Simulation summary

Compound	Space group	System	Method	Electrical resistivity due to phonon scattering at room temperature in the direction of highest conductivity (r²SCAN plus any spin-orbit coupling correction) [uOhm cm]	Resistivity anisotropy ρ_max/ρ_min (r2SCAN, with any spin-orbit correction)	Ziman resistivity ρ_e-ph at T = 77 K (r²SCAN plus SOC correction, if any) [uOhm cm]	Temperature coefficient of the phonon-limited resistivity at room temperature (r2SCAN, with any spin-orbit correction) [% per K]	r2SCAN Drude scattering time τ of electrons at room temperature, including any SOC correction [fs]	r2SCAN plasma energy including any spin-orbit correction [eV]
Zr2CH2	P-3m1, #164	spin-orbit: if heavy	DFT-r2SCAN	7.92	1.04	0.60	0.478	32.4	4.34